Calculated properties

GGA-PBEsol run on CuPt-ordered In0.5Ga0.5P [R3m, #160] (remark: doubtful: it includes the strain energy of another functional's geometry) finished: formation energy = -0.3 eV atom⁻¹